DFT results

compound & space group & case & functional & remark & result & observed \\
\hline
Pb6Mg4Se4TeS5 & Pm & - & PET-MAD-S 1.6 (machine-learned potential) & - & shear modulus (Hill average) 25.26 GPa; Young's modulus (Hill average) 64.84 GPa; Poisson's ratio (Hill average) 0.283; longitudinal speed of sound in a polycrystal 3.609 km/s; transverse speed of sound in a polycrystal 1.985 km/s; elastic Debye temperature 224.7 K & - \\
alpha-NbO2 & I41/a & - & SevenNet-l3i5 (machine-learned potential) & - & shear modulus (Hill average) 64.21 GPa; Young's modulus (Hill average) 175.0 GPa; elastic constant C11 305.3 GPa; elastic constant C12 137.2 GPa; elastic constant C13 173.6 GPa; elastic constant C33 343.3 GPa & shear modulus = 97.19 GPa (tetragonal, 296 K, Hill average from single-crystal constants, ultrasonic pulse), C11 = 433 GPa (single crystal, 293 K), C12 = 93 GPa (single crystal, 293 K), C13 = 171 GPa (single crystal, 293 K), C33 = 388 GPa (low-temperature phase (distorted rutile), single crystal, low temperature) \\
trigonal Mo$_2$VSi$_3$C$_6$ & P3m1 & - & PET-OMat-S (machine-learned potential) & - & shear modulus (Hill average) 72.11 GPa; Young's modulus (Hill average) 193.1 GPa; elastic constant C11 303.5 GPa; elastic constant C12 125.2 GPa; elastic constant C13 138.1 GPa; elastic constant C33 410.6 GPa & - \\
MgVO2 & C2/m & - & PBEsol & - & shear modulus (Hill average) 109.5 GPa; Young's modulus (Hill average) 268.8 GPa; Poisson's ratio (Hill average) 0.227; longitudinal speed of sound in a polycrystal 8.046 km/s; transverse speed of sound in a polycrystal 4.779 km/s; elastic Debye temperature 749.6 K & - \\
rhombohedral ordered Cd$_{0.25}$Hg$_{0.75}$S$_{0.5}$Te$_{0.5}$ & R3m & - & MACE-MPA-0 (machine-learned potential) & - & shear modulus (Hill average) 13.28 GPa; Young's modulus (Hill average) 35.78 GPa; elastic constant C11 61.50 GPa; elastic constant C12 29.92 GPa; elastic constant C13 24.88 GPa; elastic constant C33 68.49 GPa & - \\
hexagonal IrTiGe & P$\bar{6}$m2 & - & MACE-MPA-0 (machine-learned potential) & - & shear modulus (Hill average) 67.04 GPa; Young's modulus (Hill average) 180.9 GPa; energy relative to the Pnma structure 9.79 meV/atom; Poisson's ratio (Hill average) 0.349; longitudinal speed of sound in a polycrystal 5.028 km/s; transverse speed of sound in a polycrystal 2.421 km/s & - \\
trigonal ordered In$_{0.25}$Al$_{0.75}$As$_{0.5}$Sb$_{0.5}$ & P3m1 & - & PET-MAD-S 1.6 (machine-learned potential) & - & shear modulus (Hill average) 29.15 GPa; Young's modulus (Hill average) 74.72 GPa; elastic constant C11 95.58 GPa; elastic constant C12 39.48 GPa; elastic constant C13 30.66 GPa; elastic constant C33 122.0 GPa & - \\
monoclinic Ni$_4$PdCo & C2/m & - & PET-OMat-S (machine-learned potential) & - & shear modulus (Hill average) 84.32 GPa; Young's modulus (Hill average) 220.2 GPa; Poisson's ratio (Hill average) 0.305; longitudinal speed of sound in a polycrystal 5.623 km/s; transverse speed of sound in a polycrystal 2.976 km/s; elastic Debye temperature 437.1 K & - \\
BaSrPb2Se4 & P2/m & - & SOGGA & - & shear modulus (Hill average) 25.70 GPa; Young's modulus (Hill average) 65.57 GPa; Poisson's ratio (Hill average) 0.276; longitudinal speed of sound in a polycrystal 3.556 km/s; transverse speed of sound in a polycrystal 1.978 km/s & - \\
PbMnWO6 & P312 & on the lattice of BaMnWO6 & MACE-MPA-0 (machine-learned potential) & - & shear modulus (Hill average) 31.37 GPa; Young's modulus (Hill average) 80.95 GPa; elastic constant C11 162.1 GPa; elastic constant C12 61.38 GPa; elastic constant C13 20.86 GPa; elastic constant C33 88.82 GPa & - \\
monoclinic Al$_2$Ga$_3$InCo$_6$ & Cm & - & SevenNet-l3i5 (machine-learned potential) & - & shear modulus (Hill average) 57.18 GPa; Young's modulus (Hill average) 154.6 GPa; Poisson's ratio (Hill average) 0.351; longitudinal speed of sound in a polycrystal 5.537 km/s; transverse speed of sound in a polycrystal 2.650 km/s; elastic Debye temperature 383.0 K & - \\
orthorhombic silver telluride & Cmcm & - & PET-OMAD-S (machine-learned potential) & - & shear modulus (Hill average) 9.68 GPa; Young's modulus (Hill average) 25.96 GPa; Poisson's ratio (Hill average) 0.341; longitudinal speed of sound in a polycrystal 2.295 km/s; transverse speed of sound in a polycrystal 1.128 km/s; elastic Debye temperature 129.0 K & Ag2Te (α, monoclinic, P21/c): Debye temperature = 150 K (80 K) \\
Cr4FeCoAl6 & Amm2 & - & PET-OMat-S (machine-learned potential) & not the ground state & shear modulus (Hill average) 74.37 GPa; Young's modulus (Hill average) 189.3 GPa; Poisson's ratio (Hill average) 0.273; longitudinal speed of sound in a polycrystal 6.817 km/s; transverse speed of sound in a polycrystal 3.812 km/s; elastic Debye temperature 535.9 K & - \\
orthorhombic ordered AlP$_{0.625}$As$_{0.375}$ & Amm2 & keeping the Al$_8$P$_5$Sb$_3$ lattice & PET-OMat-S (machine-learned potential) & - & shear modulus (Hill average) 41.87 GPa; Young's modulus (Hill average) 97.67 GPa; Poisson's ratio (Hill average) 0.167; longitudinal speed of sound in a polycrystal 6.373 km/s; transverse speed of sound in a polycrystal 4.031 km/s; elastic Debye temperature 457.8 K & - \\
V4Co & Fmmm & at 12 GPa & MACE-MPA-0 (machine-learned potential) & - & shear modulus (Hill average) 67.64 GPa; Young's modulus (Hill average) 185.8 GPa; Poisson's ratio (Hill average) 0.374; longitudinal speed of sound in a polycrystal 6.804 km/s; transverse speed of sound in a polycrystal 3.056 km/s; elastic Debye temperature 447.7 K & - \\
Zn2AlPN4 & I-4 & - & MACE-MPA-0 (machine-learned potential) & - & shear modulus (Hill average) 84.42 GPa; Young's modulus (Hill average) 215.0 GPa; elastic constant C11 239.4 GPa; elastic constant C12 120.6 GPa; elastic constant C13 130.2 GPa; elastic constant C33 189.3 GPa & - \\